Simulation summary

* TaTe2 (space group P21/m): r2SCAN+D4 crystallographic density D_x 8.83 g cm⁻³, DOS at the Fermi level 0.519 per eV per atom; vs lab value: TaTe2 (C2/m): density = 9.4 g/cm³
* ordered PtSb₀.₅As₁.₅ (space group P2₁, monoclinic): r2SCAN+rVV10 crystallographic density D_x 10.67 g cm⁻³, energy relative to the most stable decomposition products 37 meV atom⁻¹, cohesive energy 4.58 eV per atom
* Mg₁₀Hg₂B₁₈O₃₉ (space group Cm, monoclinic): DFT-r2SCAN crystallographic density D_x 3.78 g cm⁻³, energy relative to the most stable decomposition products 23 meV atom⁻¹, cohesive energy 6.10 eV per atom
* NaSiSe₂ (space group P-1, triclinic): r2SCAN+rVV10 crystallographic density D_x 3.36 g cm⁻³, energy relative to the most stable decomposition products 1 meV atom⁻¹, cohesive energy 3.70 eV per atom
* La₇O₆(O₂)₅ (space group C2/m, monoclinic): DFT-r2SCAN crystallographic density D_x 5.93 g cm⁻³, energy relative to the most stable decomposition products 62 meV atom⁻¹, cohesive energy 5.98 eV per atom
* LiBaAgSiS₄ (space group I-4, tetragonal): DFT-r2SCAN crystallographic density D_x 3.77 g cm⁻³, cohesive energy 4.21 eV per atom
* Ni(OH)₂ (nickel hydroxide) (space group P-3m1, trigonal): r2SCAN+U+rVV10 crystallographic density D_x 4.07 g cm⁻³, energy relative to the most stable decomposition products -15 meV atom⁻¹; vs lab value: density = 3850 kg/m³, or 3.85 g/cm³ (β)
* ordered Cs₀.₅Na₀.₅C₄Bi₂Se (space group C2/m, monoclinic): r2SCAN+rVV10 crystallographic density D_x 5.61 g cm⁻³, energy relative to the most stable decomposition products 84 meV atom⁻¹, cohesive energy 5.18 eV per atom, DOS at the Fermi level 0.08 per eV per atom
* WRe (space group P4₂/mmc, tetragonal): DFT-r2SCAN crystallographic density D_x 19.89 g cm⁻³, cohesive energy 7.69 eV per atom, DOS at the Fermi level 0.844 per eV per atom
* SbO(AsO4) (space group P212121): r2SCAN+rVV10 crystallographic density D_x 4.69 g cm⁻³, energy relative to the most stable decomposition products -55 meV atom⁻¹, cohesive energy 4.30 eV per atom
* CaHgSn₂P₂ (space group P-3m1, trigonal): DFT-r2SCAN crystallographic density D_x 5.80 g cm⁻³, energy relative to the most stable decomposition products 34 meV atom⁻¹, cohesive energy 3.10 eV per atom, DOS at the Fermi level 0.24 per eV per atom
* Pt₈Al (space group I4/mmm, tetragonal): DFT-r2SCAN crystallographic density D_x 19.50 g cm⁻³, energy relative to the most stable decomposition products -13 meV atom⁻¹, cohesive energy 5.77 eV per atom, DOS at the Fermi level 0.96 per eV per atom
* LaThSiO₄N (space group P2₁/c, monoclinic): DFT-r2SCAN crystallographic density D_x 6.83 g cm⁻³, energy relative to the most stable decomposition products 199 meV atom⁻¹, cohesive energy 6.98 eV per atom
* Sc₄Hf₂C₅ (space group C2/m, monoclinic): DFT-PBEsol crystallographic density D_x 6.51 g cm⁻³, energy relative to the most stable decomposition products 68 meV atom⁻¹, DOS at the Fermi level 0.24 per eV per atom
* Li₂MoO₄ (lithium molybdate) (space group Pnma, orthorhombic): r2SCAN+U+rVV10 crystallographic density D_x 3.61 g cm⁻³, energy relative to the most stable decomposition products 66 meV atom⁻¹; vs lab value: Li2MoO4 (R-3): density = 3.03 g/cm³ (single crystal)
* SiS2 (space group Pna21): r2SCAN+rVV10 crystallographic density D_x 2.38 g cm⁻³, cohesive energy 4.38 eV per atom; vs lab value: SiS2 (Ibam): cohesive energy = 4.21 eV per atom (heats of formation); SiS2 (orthorhombic, Ibam): density = 2.02 g/cm³